With DFT-r2SCAN, we obtain for orthorhombic AsBaHLi2 (Cmcm) an electron mass (along a) of 0.30 m_e, an electron mass (along b) of 0.61 m_e and an electron mass (along c) of 0.74 m_e.
With DFT-r2SCAN, we obtain for β-CK2O3 an electron mass (at 17° from the normal to the ab plane) of 0.52 m_e, an electron mass (at 17° from a) of 0.64 m_e and an electron mass (along b) of 0.65 m_e.
With DFT-r2SCAN, we obtain for orthorhombic AlCa2ScSe5 (Cmc21) an electron mass (along a) of 0.32 m_e, an electron mass (along c) of 0.78 m_e and an electron mass (along b) of 2.6 m_e.
With DFT-r2SCAN, we obtain for monoclinic In3LaS6 (P21/m) an electron mass (at 4° from [10−1]) of 0.21 m_e, an electron mass (along b) of 0.22 m_e and an electron mass (at 2° from [101]) of 0.39 m_e.
Calculations on tetragonal FrLiMnS2 (I-4m2) with r2SCAN+rVV10 yield an electron mass (in the ab plane) of 1.4 m_e and an electron mass (along c) of 10 m_e.
With r2SCAN+rVV10, we obtain for monoclinic EuI4Pb (P2/m) an electron mass (along b) of 0.27 m_e, an electron mass (along c) of 0.97 m_e and an electron mass (along a) of 3.8 m_e.
With r2SCAN+rVV10, we obtain for 2H-VS2 (P63/mmc) an electron mass (in the ab plane) of 1.3 m_e and an electron mass (along c) of 29 m_e.
Calculations on monoclinic Cl4CoKNa (P21/m) with r2SCAN+U+rVV10 yield an electron mass (at 12° from c) of 45 m_e.
With DFT-r2SCAN, we obtain for AgPdInF6 (P42nm) an electron mass (in the ab plane) of 32 m_e and an electron mass (along c) of 19 m_e.
Calculations on orthorhombic C3H7MgNO7 (P212121) with r2SCAN+rVV10 yield an electron mass (along c) of 5.1 m_e, an electron mass (along a) of 6.0 m_e and an electron mass (along b) of 6.4 m_e.
Calculations on triclinic CoO14S2Te2Y2 (P-1) with r2SCAN+U yield an electron mass (at 4° from a) of 4.5 m_e and an electron mass (at 11° from [111]) of 48 m_e.
With DFT-r2SCAN, we obtain for Li2SmErSe4 (P2/m) an electron mass (along b) of 0.43 m_e, an electron mass (at 4° from c) of 0.44 m_e and an electron mass (at 4° from the normal to the bc plane) of 0.58 m_e.
Calculations on triclinic Ag4F7In (P-1) with DFT-r2SCAN yield an electron mass (at 30° from a) of 0.36 m_e, an electron mass (at 14° from [10−1]) of 0.74 m_e and an electron mass (at 14° from the normal to the ac plane) of 0.82 m_e.
Calculations on orthorhombic ordered Cs0.4Na0.6Cl (Immm) with r2SCAN+rVV10 yield an electron mass (along a) of 0.51 m_e, an electron mass (along b) of 0.54 m_e and an electron mass (along c) of 0.79 m_e.
With DFT-r2SCAN, we obtain for tetragonal BiGaO6Ru (P42nm) an electron mass (in the ab plane) of 0.41 m_e and an electron mass (along c) of 0.17 m_e.
Calculations on KSr3Br7 (C2/m) with r2SCAN+rVV10 yield an electron mass (at 3° from [10−1]) of 0.36 m_e, an electron mass (along b) of 0.40 m_e and an electron mass (at 12° from [101]) of 0.41 m_e.
Calculations on monoclinic O6Rh2SnTl2 (C2/m) with DFT-r2SCAN yield an electron mass (at 6° from [10−1]) of 0.48 m_e, an electron mass (along b) of 0.49 m_e and an electron mass (at 7° from [101]) of 0.93 m_e.
Calculations on monoclinic CaF6Ti (C2/m) with DFT-r2SCAN yield an electron mass (along b) of 8.5 m_e, an electron mass (at 16° from the normal to the ab plane) of 8.9 m_e and an electron mass (at 16° from a) of 9.1 m_e.
Calculations on monoclinic MgO14P4V3 (P21/c) with r2SCAN+U yield an electron mass (at 6° from a) of 0.56 m_e, an electron mass (along b) of 0.58 m_e and an electron mass (at 6° from the normal to the ab plane) of 0.59 m_e.
Calculations on monoclinic Br6KLiNb (C2/c) with r2SCAN+rVV10 yield an electron mass (along b) of 4.2 m_e, an electron mass (along a) of 4.8 m_e and an electron mass (along c) of 36 m_e.
Calculations on monoclinic C10H2F4 (P21/c) with r2SCAN+rVV10 yield an electron mass (along c) of 1.5 m_e, an electron mass (along b) of 34 m_e and an electron mass (normal to the bc plane) of 41 m_e.
With DFT-r2SCAN, we obtain for tetragonal FLaS2Sr (P4/nmm) an electron mass (in the ab plane) of 0.33 m_e.
With r2SCAN+rVV10, we obtain for triclinic C24H46Cl2P2Pd (P-1) an electron mass (at 11° from [1−10]) of 13 m_e.
Calculations on monoclinic BiNO5Pb (Cm) with r2SCAN+rVV10 yield an electron mass (along b) of 0.88 m_e, an electron mass (at 19° from [10−1]) of 1.0 m_e and an electron mass (at 19° from [101]) of 3.1 m_e.
With r2SCAN+rVV10, we obtain for orthorhombic AuCs3I2 (Immm) an electron mass (along b) of 0.44 m_e, an electron mass (along a) of 1.1 m_e and an electron mass (along c) of 2.0 m_e.
Calculations on monoclinic Cs2I4InK (P2/m) with r2SCAN+rVV10 yield an electron mass (along b) of 0.34 m_e, an electron mass (at 15° from the normal to the bc plane) of 0.67 m_e and an electron mass (at 15° from c) of 2.2 m_e.
Calculations on monoclinic Ho2(CO3)(OH)4 (P21/c) with r2SCAN+rVV10 yield an electron mass (at 20° from [101]) of 0.84 m_e and an electron mass (across that direction) of 0.58 m_e.
With r2SCAN+rVV10, we obtain for triclinic C12H9ClN2S (P-1) an electron mass (at 10° from [111]) of 1.9 m_e, an electron mass (at 16° from b) of 5.2 m_e and an electron mass (at 24° from [10−1]) of 27 m_e.
With DFT-r2SCAN, we obtain for orthorhombic GeIrP (Pmn21) an electron mass (along b) of 0.37 m_e, an electron mass (along a) of 0.96 m_e and an electron mass (along c) of 2.7 m_e.
Calculations on KHf2(PO4)3 (R-3c) with DFT-r2SCAN yield an electron mass (in the ab plane) of 8.7 m_e and an electron mass (along c) of 2.5 m_e.
With DFT-r2SCAN, we obtain for tetragonal AlCuO6Te (P42nm) an electron mass (in the ab plane) of 9.4 m_e and an electron mass (along c) of 6.1 m_e.
With DFT-r2SCAN, we obtain for orthorhombic Er3FO10Se2Si (Pnna) an electron mass (along b) of 1.4 m_e, an electron mass (along c) of 4.7 m_e and an electron mass (along a) of 38 m_e.